Simulation summary

Calculations on ordered HgIn$_{0.5}$Al$_{0.5}$I$_2$ (P1) ((001) plane strained biaxially by +0.75%) with PBEsol yield an energy relative to the unstrained cell of 0.348 meV/atom and a mean in-plane stress, positive in tension of 0.201 GPa.

Calculations on Mg$_6$TiO$_8$ (Fm$\bar{3}$m) (+1.5% strain applied along the [001] axis) with MS1 yield an energy relative to the unstrained cell of 1.268 meV/atom and a uniaxial stress, positive in tension of 2.820 GPa.

Calculations on Ca2Cu2AsSb (P-6m2) (+1.2% biaxial strain in the (10-10) plane) with MACE-MPA-0 (machine-learned potential) yield an energy relative to the unstrained cell of 1.994 meV/atom and a mean in-plane stress, positive in tension of 1.182 GPa.

With MACE-MPA-0 (machine-learned potential), we obtain for ordered ZnS$_{0.5}$Se$_{0.5}$ (P3m1) (+2.25% strain along [0001], no Poisson relaxation) an energy relative to the unstrained cell of 4.167 meV/atom and a uniaxial stress, positive in tension of 2.633 GPa.

Calculations on Na$_4$H$_2$O$_2$BrCl (Pm) (-3% strain applied along the [010] axis) with PET-OMat-S (machine-learned potential) yield an energy relative to the unstrained cell of 2.841 meV/atom and a uniaxial stress, positive in tension of -1.859 GPa.

With LDA, we obtain for As$_4$S$_3$O (P1) (+3% (001) biaxial strain, out-of-plane dimension fixed) an energy relative to the unstrained cell of 11.42 meV/atom and a mean in-plane stress, positive in tension of 2.847 GPa.

With non-SCC DFTB (tight binding), we obtain for low cristobalite (silica) ((001) plane strained biaxially by +0.5%) an energy relative to the unstrained cell of 0.148 meV/atom and a mean in-plane stress, positive in tension of 0.351 GPa.

With PET-OMat-S (machine-learned potential), we obtain for rock-salt SrO (Fm-3m) (+1.6% biaxial strain in the (001) plane, other dimensions held) an energy relative to the unstrained cell of 5.358 meV/atom and a mean in-plane stress, positive in tension of 2.913 GPa.

Calculations on InN (F-43m) (+0.8% biaxial strain in the (001) plane) with optB88-vdW yield an energy relative to the unstrained cell of 0.716 meV/atom and a mean in-plane stress, positive in tension of 0.976 GPa.

Calculations on GaSb3Se4Te2 (R3m) (+1.6% biaxial strain in the (0001) plane, other dimensions held) with BEEF-vdW yield an energy relative to the unstrained cell of 3.666 meV/atom and a mean in-plane stress, positive in tension of 1.209 GPa.

With r2SCAN+D3(BJ), we obtain for ordered Hf$_{0.5}$Zr$_{0.5}$S$_{1.5}$Te$_{0.5}$ (Cm) ((100) plane strained biaxially by +1.5%) an energy relative to the unstrained cell of 4.805 meV/atom and a mean in-plane stress, positive in tension of 2.012 GPa.

Calculations on ordered In$_{0.5}$Al$_{0.5}$P$_{0.25}$As$_{0.75}$ (P$\bar{4}$m2) ((110) plane strained biaxially by +2%) with r2SCAN+D4 yield an energy relative to the unstrained cell of 6.034 meV/atom and a mean in-plane stress, positive in tension of 1.921 GPa.

Calculations on rock-salt lead selenide (Fm$\bar{3}$m) (+3% [110]/[001] shear strain) with GFN1-xTB (tight binding) yield an energy relative to the unstrained cell of 1.260 meV/atom and a shear stress of 0.475 GPa.

Calculations on Si$_7$C (P$\bar{4}$m2) (+1% (001) biaxial strain, out-of-plane dimension fixed) with r2SCAN yield an energy relative to the unstrained cell of 2.758 meV/atom and a mean in-plane stress, positive in tension of 2.499 GPa.

With LDA, we obtain for AsTe$_2$ (C2/m) (+1.5% [001]/[010] shear strain) an energy relative to the unstrained cell of 0.127 meV/atom and a shear stress of 0.088 GPa.

With PBEsol, we obtain for SrGeNb2O8 (C2/m) (-3% biaxial strain in the (001) plane) an energy relative to the unstrained cell of 9.389 meV/atom and a mean in-plane stress, positive in tension of -3.314 GPa.

With PET-OMAD-S (machine-learned potential), we obtain for 2H-SiC (P63mc) (+0.75% biaxial strain in the (11-20) plane) an energy relative to the unstrained cell of 1.894 meV/atom and a mean in-plane stress, positive in tension of 3.883 GPa.

Calculations on MgSc$_2$Pd$_3$ (P4/mmm) (+2.4% strain applied along the [110] axis) with PET-OMat-S (machine-learned potential) yield an energy relative to the unstrained cell of 3.010 meV/atom and a uniaxial stress, positive in tension of 2.280 GPa.

Calculations on LiCaCoH6 (F-43m) (-2% biaxial strain in the (110) plane) with MACE-MPA-0 (machine-learned potential) yield an energy relative to the unstrained cell of 2.169 meV/atom and a mean in-plane stress, positive in tension of -2.048 GPa.

Calculations on CdSiN$_2$ (I$\bar{4}$2d) ((001) plane strained biaxially by +2.4%) with PBEsol yield an energy relative to the unstrained cell of 8.224 meV/atom and a mean in-plane stress, positive in tension of 4.608 GPa.

With PET-OMat-S (machine-learned potential), we obtain for ScBiO$_3$ (Cc) ((100) plane strained biaxially by +1.5%) an energy relative to the unstrained cell of 3.239 meV/atom and a mean in-plane stress, positive in tension of 2.405 GPa.

Calculations on CaAg$_3$Ga$_2$ (Cmmm) ((001) plane strained biaxially by +2%) with HSE06 (remark: doubtful) yield an energy relative to the unstrained cell of 6.230 meV/atom.

With optB88-vdW, we obtain for LiCuHfBr$_6$ (R3) (+0.75% [1$\bar{1}$00]/[0001] shear strain) an energy relative to the unstrained cell of 0.033 meV/atom and a shear stress of 0.043 GPa.

With SevenNet-0 (machine-learned potential), we obtain for Sc$_3$AlSi$_2$ (Immm) (+2.25% [100]/[010] shear strain) an energy relative to the unstrained cell of 1.534 meV/atom and a shear stress of 1.162 GPa.

Calculations on Li$_5$HF$_4$ (R$\bar{3}$m) (+3% (0001) biaxial strain, out-of-plane dimension fixed) with r2SCAN+rVV10 yield an energy relative to the unstrained cell of 7.495 meV/atom and a mean in-plane stress, positive in tension of 4.750 GPa.

Calculations on D03 Cu$_3$Al (-1% strain applied along the [001] axis) with EAM (force field) yield an energy relative to the unstrained cell of 0.054 meV/atom and a uniaxial stress, positive in tension of -0.144 GPa.

Calculations on ordered ZnSn$_{0.5}$Si$_{0.5}$N$_2$ (I$\bar{4}$) (+2% (001) biaxial strain, out-of-plane dimension fixed) with r2SCAN+D3(BJ) yield an energy relative to the unstrained cell of 11.06 meV/atom and a mean in-plane stress, positive in tension of 7.288 GPa.

With vdW-DF2, we obtain for ordered GaP$_{0.5}$As$_{0.5}$ (P3m1) ((0001) plane strained biaxially by +0.5%) an energy relative to the unstrained cell of 0.467 meV/atom and a mean in-plane stress, positive in tension of 0.589 GPa.

Calculations on ordered Sn$_{0.125}$Si$_{0.875}$ (Cm) ((001) plane strained biaxially by +0.8%) with PET-OMat-S (machine-learned potential) yield an energy relative to the unstrained cell of 1.312 meV/atom and a mean in-plane stress, positive in tension of 1.203 GPa.

Calculations on ordered CdSn$_{0.5}$Si$_{0.5}$P$_2$ (I$\bar{4}$) ((110) plane strained biaxially by -1.2%) with PBEsol yield an energy relative to the unstrained cell of 2.783 meV/atom and a mean in-plane stress, positive in tension of -1.628 GPa.

Calculations on BaS2 (I4/mcm) (+1% biaxial strain in the (001) plane) with r2SCAN yield an energy relative to the unstrained cell of 1.461 meV/atom and a mean in-plane stress, positive in tension of 0.935 GPa.

Calculations on W$_3$SiGe$_5$ (C2) (+3.6% [001]/[010] shear strain) with r2SCAN+D3(BJ) yield an energy relative to the unstrained cell of 6.757 meV/atom and a shear stress of 4.140 GPa.